{"formula": "In2Ni4ZrSc", "sg": "P-6m2, No. 187", "xc": "r2SCAN", "volume per atom [Å³/atom]": 16}
{"formula": "SnGaZr4N2", "sg": "P-6m2, No. 187", "xc": "r2SCAN", "average Bader volume of Zr [Å3]": 14.4, "average Bader volume of Ga [Å3]": 23.9, "average Bader volume of Sn [Å3]": 27.1, "average Bader volume of N [Å3]": 12.6}
{"formula": "NpNa3Ge2Se6", "sg": "C2/m, No. 12", "xc": "r2SCAN+rVV10", "computed band gap including spin-orbit coupling [eV]": 0.00}
{"formula": "Pd2Ni2Zr2HfP4", "sg": "Pm, No. 6", "xc": "r2SCAN", "average QTAIM charge of Hf [e]": 1.80, "average QTAIM charge of Zr [e]": 1.70, "average QTAIM charge of Ni [e]": -0.14, "average QTAIM charge of Pd [e]": -0.39, "average QTAIM charge of P [e]": -1.04}
{"formula": "SnZn2La5", "sg": "I4/mcm, No. 140", "xc": "r2SCAN", "electronic density of states N(EF) with SO coupling [per eV per atom]": 0.34}
{"formula": "Y6As3TeS2", "sg": "C2/m, No. 12", "xc": "r2SCAN", "absorption cross section per unit volume of a small sphere in water from 400 to 700 nm [μm²/μm³]": 8.6, "absorption cross section per unit volume of a small sphere in water from 700 to 1350 nm [μm²/μm³]": 26}
{"formula": "LaPd2P", "sg": "Cmcm", "xc": "HSE06", "computed E_gap [eV]": 0.0}
{"formula": "Ta4CuTe4Se4", "sg": "F-43m, No. 216", "xc": "r2SCAN", "unscreened free-carrier plasma energy ħω_p [eV]": 1.76, "lowest plasmon energy ħω_pl [eV]": 1.45, "width of the transparent region above the plasmon frequency [eV]": 0.00, "absorptance averaged over the solar spectrum in the opaque limit [%]": 65, "T_vis of a 10 nm film [%]": 56, "mean interband ε″ (800–2500 nm)": 15}
{"formula": "La4P3Te", "sg": "P63/mmc, No. 194", "xc": "r2SCAN+rVV10", "La 5d partial density of states at the Fermi level per eV per La atom": 0.38, "La 4f partial density of states at the Fermi level per eV per La atom": 0.043, "P 3p partial density of states at the Fermi level per eV per P atom": 0.049, "Te 5s partial density of states at the Fermi level per eV per Te atom": 0.002, "Te 5p partial density of states at the Fermi level per eV per Te atom": 0.028}
{"formula": "C8H10K4O13", "sg": "C2, No. 5", "xc": "HSE06", "computed E_gap [eV]": 6.3}
{"formula": "RhY2SrO6", "sg": "P21/c, No. 14", "xc": "r2SCAN", "elastic modulus c44 [GPa]": 55.2, "elastic modulus c55 [GPa]": 66.0, "elastic modulus c66 [GPa]": 40.4, "elastic modulus c15 [GPa]": 3.0, "elastic modulus c25 [GPa]": -5.8, "elastic modulus c35 [GPa]": 8.5}
{"formula": "LaBaLiBr6", "sg": "P-31c, No. 163", "xc": "r2SCAN+rVV10", "shortest Li–Br distance [Å]": 2.76, "shortest La–Br distance [Å]": 2.94, "shortest Ba–Br distance [Å]": 3.21}